DFT results

- AlGe2VO8 (010) [Cmmm, no. 65]: r2SCAN+rVV10 E_vac − E_VBM (semilocal DFT) 7.64 eV, depth of the conduction band minimum below the vacuum level in semilocal DFT 6.56 eV
- TiFeCoAl (110) [F-43m, no. 216], atoms: as cut: r2SCAN+rVV10 E_vac − E_VBM (semilocal DFT) 4.91 eV, depth of the conduction band minimum below the vacuum level in semilocal DFT 4.47 eV
- LiNbF6 (01-12) [R-3, no. 148]: r2SCAN+rVV10 E_vac − E_VBM (semilocal DFT) 10.88 eV, depth of the conduction band minimum below the vacuum level in semilocal DFT 4.76 eV
- PbO [P4/nmm], (001) surface: r2SCAN meta-GGA E_vac − E_VBM (semilocal DFT) 4.26 eV, depth of the conduction band minimum below the vacuum level in semilocal DFT 2.42 eV